DFT results

Bi5AlTiSi5O21 in P1 by B3LYP → calculated min. direct gap 4.43 eV, ρ_calc 5.84 g/cm3, ΔE vs. competing phases 57 meV/atom
orthorhombic LaNi2Zn3(101) surface in No. 62 by RPBE → RPBE E_ads(N2, molecular) -0.33 eV
orthorhombic Y2CdSe4 in No. 36 by r2SCAN+rVV10 → modulus of elasticity in shear 30 GPa, elastic modulus 79 GPa
monoclinic PbLu15Ti16O56 in No. 8 by DFT-r2SCAN → ΔE vs. competing phases 25 meV/atom
cubic Mn2Al3 in No. 213 by DFT-r2SCAN → ρ_calc 4.54 g/cm3, ΔE vs. competing phases 92 meV/atom, crystal binding energy relative to isolated atoms 3.65 eV per atom, electronic density of states at the Fermi level N(EF) 0.42 per eV per atom
rhombohedral NaCo2O4(0001) surface in No. 166 by DFT-r2SCAN → E_vac − EF 2.02 eV
tetragonal VMoO5(001) surface in No. 85 by r2SCAN+rVV10 → ionization energy 6.55 eV
rhombohedral ScTaC2 in No. 166 by DFT-r2SCAN → formation energy per atom -0.83 eV per atom
orthorhombic Ge2AsTe3 in No. 71 by r2SCAN+rVV10 → modulus of elasticity in shear 22 GPa, elastic modulus 60 GPa
trigonal Nb3GaSi5(03-31) surface in No. 152 by DFT-r2SCAN → surface energy 1.98 J m-2
NaLiMg4GaAlTe8 in P-42m by r2SCAN+rVV10 → bulk modulus 34 GPa
monoclinic LuV31C31H in No. 12, neutral vacant H site, H-rich chemical potentials by DFT-r2SCAN → formation energy 0.08 eV
rhombohedral Mg2PtCu3(11-23) surface in No. 166 by DFT-r2SCAN → surface energy 1.49 J m-2
Hf4Pb2C3 in P-6m2, (0001) surface by DFT-r2SCAN (remark: on the second side of (0001), next to Pb) → kinetic barrier to dissociative adsorption of H2 gas with the r2SCAN meta-GGA 1.63 eV, dissociative chemisorption energy of H2 with fragments on neighbouring sites at the r²SCAN level 1.16 eV, DFT-r2SCAN transition-state energy for bond cleavage in H2 1.63 eV
triclinic Mg9Ni6Ga4O21 in No. 2 by DFT-HSE06 → calculated electronic band gap 4.55 eV
orthorhombic K4LiFeSi2O8 in No. 29 by DFT-r2SCAN → mean atomic volume 14.2 Å³/atom